First-principles data

- SnWO₅ in No. 26: PBE (remark: doubtful: it includes the strain energy of another functional's geometry) ΔHf -1.7 eV/atom
- TaNb₃CrN₅ in No. 160, at 4 gigapascals: r2SCAN magnetic moment per atom 0.2 μ_B/atom
- InGaPAs in No. 8: HSE06 theoretical energy gap 0.8 eV
- ordered Sc₀.₈In₀.₂N in No. 139: PBE (remark: doubtful: it includes the strain energy of another functional's geometry) ΔHf -1.5 eV/atom
- ordered HfSe₁.₂₅Te₀.₇₅ in No. 8, Cm ordering, 50% unlike pairs: PBE+D3(BJ) ΔE relative to the Cm ordered structure (33% unlike pairs) 3.613 meV atom⁻¹
- Mg₃Cd₃S₄Se₂ in No. 8: PBEsol electron effective mass m* 0.26 m₀
- PbSiGe2 in R3m: rSCAN electronic DOS in a window of about ±0.2 eV centered on the Fermi energy 0.104 states/eV per atom
- MnNiMo₂O₈ in No. 12: PBE+U ΔHf -2.0 eV/atom
- Ba2Pd4PSb3 in P4mm: PET-OMat-S (machine-learned potential) elastic stiffness constant C44 23.51 GPa
- ordered Mg₀.₅Zn₀.₅O in No. 115, at 4 gigapascals: rigid-ion Morse (force field) average volume per atom 12 Å³/atom
- PdNi₃ in No. 123: PBEsol electronic DOS in a window of about ±0.2 eV centered on the Fermi energy 1.574 states/eV per atom, mean Fermi speed 2.427 10⁵ m/s, degree of spin polarisation around EF -75.11 %, largest on-site spin moment 0.754 μ_B, direction-averaged Drude plasma frequency 6.328 eV, unscreened plasma energy in the basal plane 6.545 eV
- MgGeZn₂O₄ in No. 111: PBE crystallographic density Dx 4.566 g/cm^3, mean nearest-neighbour distance 2.031 Å, unit cell dimension a 4.754 Å, c lattice constant 4.694 Å, mean distance between the germanium site and the 4 closest atoms 2.144 Å
- Mn2P in P-62m, spins ferromagnetic: LDA (remark: doubtful: it relaxed to a cell whose proportions differ from the given one's by over 8%) electronic DOS in a window of about ±0.2 eV centered on the Fermi energy 1.069 states/eV per atom, degree of spin polarisation around EF -14.13 %, largest on-site spin moment 1.784 μ_B [measured: Mn2P (hexagonal, P-62m): ordered moment = 1.68 μB (for Mn, 4.2 K, Mn II site)]
- BeCd₂HgTe₄ in No. 6: AM05 theoretical energy gap 0.7 eV
- Lu2Mn2O7 in Fd-3m: PBE+U average volume per atom 11 Å³/atom
- In₂NSb in No. 160, [112̄0] axis strained by +1.5%, remaining dimensions unchanged: r2SCAN electronic DOS in a window of about ±0.2 eV centered on the Fermi energy 0.295 states/eV per atom, strain-induced change in total energy 1.133 meV atom⁻¹, tension-positive uniaxial stress 1.075 GPa